Computed values

compound, symmetry, case, functional, remark, magnetic moment per atom [Bohr magnetons per atom], experiment
Co8 Mo1 Nb2 Ti1, P-4m2, "(100) biaxial strain, ε = +2%", r2SCAN, doubtful, 1.10, -
Re1 S3 Se1 Sn1, P3m1, at 0.5 GPa, rVV10, -, 0.15, -
chromium thiophosphate, -, "2D sheet, biaxial strain ε∥ = +0.5%", PBE, -, 0.50, -
Al1 Bi2 Fe1 O6, P4/mmm, -, r2SCAN, -, 0.47, -
cobalt ferrite, Fd-3m, "(001) biaxial strain, ε = -3%", PBE, -, 0.71, "unstrained CoFe2O4 (spinel, Fd-3m): saturation moment per atom = 0.529 μB"
Au10NiPb3O12, C2, -, PBE+U, -, 0.08, -
CrSb, P63/mmc, started as wurtzite, AM05, -, 1.53, -
Co1 Li4 O6 Ru1, C2, -, PBE+U, -, 0.00, -
Mg1 Mn1 Se2, Cm, "(001) biaxial strain, ε = +1.5%", PBE, -, 1.25, -
Hf1 S3 Se1 V1, P3m1, -, LDA, -, 0.17, -
C1 O1 V2, P4/mmm, -, RPBE, not the ground state; doubtful, 0.21, -
Cu1 Fe1 Se1 Te1, Pmm2, -, rev-vdW-DF2, -, 0.00, -
PbO-type iron telluride, -, -, revTPSS, -, 1.01, -
B1 K1 Ni1 O3, P212121, -, PBE+U, -, 0.00, -
Ba2 F2 Fe1 Ga1 O4, I4/mmm, with the lattice vectors of Ba2ScGaO4F2, PBE, -, 0.47, -
Al1 B4 Fe4 Ga1, Cmmm, ferromagnetic order, PBE, -, 0.54, -
Co4 Ni1 Rh1, P3m1, -, PBEsol, -, 1.28, -
RuNbO4, I-4m2, -, PBE, -, 0.12, -
Ba1 Co1 Ni1 O5 Sr1, Pmmm, at 2 GPa, PBE, -, 0.48, -
chromium diselenide, -, 2D sheet, HSEsol, -, 0.76, -
Br2 H4 Mn1 O2, C2/m, under uniaxial strain of +1% in the [010] direction, PBEsol, not the ground state, 0.56, -
Fe2 Ga1 P1, P21, "(001) biaxial strain, ε = +4.5%", LDA, -, 0.53, -
Li1 Mn2 Na1 S4, Pmm2, "(001) biaxial strain, ε = -0.5%", vdW-DF2, not the ground state, 0.99, -
Ag1 Ru1, P-6m2, with the lattice vectors of CoAg, LDA, -, 0.00, -
iron(II) iodide, -, "2D sheet, uniaxial strain of -1% parallel to the shortest primitive vector", PBEsol, -, 1.33, -
FeCo3PtNi3, P4mm, -, PW91, -, 1.27, -
As2 Co2 Fe1 O9, I4cm, -, PBE+U, -, 0.14, -
Cr1 F4 In1, P-43m, -, LDA, -, 0.50, -
Co1 Cu1 Pt1, P3m1, "(0001) biaxial strain, ε = +0.8%", PBE, -, 0.64, -
C2 Cr1 Mo1 W1, R3m, with the lattice vectors of TiWMoC2, r2SCAN, -, 0.31, -
RuFeAl2, P4/mmm, at 2 GPa, PBE, doubtful, 0.22, -
Ag3 Co3 Sb2, P4mm, -, r2SCAN, -, 0.59, -